ZrPd5As (P4/mmm), neutral antisite arsenic on the palladium sublattice (11-fold site), periodic cell with 28 atoms
functional: PBEsol
mean density of states in a window of roughly ±0.4 eV centred on E_F: 0.451 states/eV per atom

SrInB2O6 (R-3)
functional: r2SCAN
mean density of states in a window of roughly ±0.4 eV centred on E_F: 0.451 states/eV per atom

CoPdZn6 (P4/mmm)
functional: r2SCAN
mean density of states in a window of roughly ±0.4 eV centred on E_F: 0.480 states/eV per atom

RuCuZn2 (P4/mmm), neutral Zn vacancy, 32-atom cell
functional: r2SCAN
mean density of states in a window of roughly ±0.4 eV centred on E_F: 0.431 states/eV per atom

Ba2Au3Ge (Pmm2)
functional: LDA
mean density of states in a window of roughly ±0.4 eV centred on E_F: 0.550 states/eV per atom

LaZrGe (I4/mmm)
functional: r2SCAN
mean density of states in a window of roughly ±0.4 eV centred on E_F: 1.185 states/eV per atom

TiAu2Sn (P4/mmm), neutral antisite titanium on the gold sublattice, periodic cell with 32 atoms
functional: SOGGA11
mean density of states in a window of roughly ±0.4 eV centred on E_F: 0.731 states/eV per atom

Mg2Si (Pnma)
functional: PBEsol
mean density of states in a window of roughly ±0.4 eV centred on E_F: 0.228 states/eV per atom